With rev-vdW-DF2, we obtain for the transition state for H diffusion into Co/Si-terminated CoSi2(110) (Γ_H = 9.9 nm⁻² (8 atoms per cell), only the most weakly bound adatom displaced, between the most stable site 0–2.15 Å deep and the most stable site 2.15–4.3 Å deep) a largest displacement of a host atom (in the cell, from all its H atoms together) of 0.37 Å and a strain energy of the host lattice (in the cell, from all its H atoms together) of 0.72 eV. Calculations on subsurface interstitial C under the ferromagnetic Co(0001) surface (2.1 carbon atoms per nm², in the most stable of the sites lying up to 2.15 Å under the surface) with rev-vdW-DF2 yield a largest displacement of a host atom of 0.20 Å and a strain energy of the host lattice of 0.60 eV.